Computed values

r²SCAN+rVV10 predicts that Sr4Ni4Sb3AsN2 (P1) has a density of electronic states g(E) within roughly 0.4 eV on either side of the Fermi level of 0.557 states/eV per atom.

DD-r²SCANH gives a neutral O vacancy in TaOCl2Br (C2/m) (30-atom cell) a theoretical largest spacing between adjacent energy levels near the Fermi level of 1.978 eV, a theoretical ε(lowest unoccupied) − ε(highest occupied) of 1.824 eV, a total magnetic moment per cell of 2 Bohr magnetons and a max. atomic spin moment ms of 0.285 Bohr magnetons.

optB88-vdW predicts that a slab cut parallel to the (10-10) plane of W6Ta (about 10 Å thick ({541} on the underlying cubic axes)) has a workfunction of 4.7 eV.

MACE-MPA-0 (machine-learned potential) predicts that the (110) surface of ScZrRuCo (P4mm) (4.5 Å film) has an E_surf of 1.6 J/m2.